Simulation summary

RPBE + dilute-defect thermodynamics with r²SCAN vibrations run on PdAl (P213, No. 198), Al self-interstitial (Al_i), interstitial void site, not a split interstitial, lowest-energy configuration found (remark: not checked against measurements) finished: log₁₀ of the thermal-equilibrium defect concentration per lattice site at 400 °C at exact stoichiometry = -22.5, log10 of the equilibrium defect concentration per lattice site at 400 °C with 0.2 at.% excess Al = -18.9, log10 of the equilibrium defect concentration per lattice site at 400 °C with 0.2 at.% excess Pd = -26.1